RPBE ΔSCF on r2SCAN+rVV10 geometries gives a surface Ir atom (bonded to 9 Ir, and to N and Ti of the adsorbate; 0.2 Å above the adsorbate-free surface's top heavy atom) beside the adsorbed product of the step Ti(NMe2)3* → Ti(NMe2)2* + NMe2* (earlier: Ti(NMe2)4 dissociates at its bond to NMe2) on bare Ir(111) (coverage 0.98 per nm²) (remark: its lab check passed, but had no case like this; the product may have lower forms) an Ir 4f7/2 BE (vs. EF, one-point calibration to experiment) of 60.72 eV and an Ir 4f7/2 binding energy shift relative to the substrate peak of -0.09 eV.